Computed values

non-crystalline InGaZnO4, 96 O atoms, defect-free, quenched sample 8; r2SCAN (remark: not checked against measurements; a learned potential made the glass); initial-state ⟨ΔE_B⟩ for O 1s (10 sites coordinated by 1 In, 1 Ga and 1 Zn, relative to ⟨E_B⟩ of all O sites): -0.12 eV; initial-state ⟨ΔE_B⟩ for O 1s (7 sites coordinated by 1 In, 1 Ga and 2 Zn, relative to ⟨E_B⟩ of all O sites): 0.17 eV; average initial-state O 1s binding energy shift of the 4 atoms bonded to 1 In and 3 Zn, relative to the average over all O atoms: -0.11 eV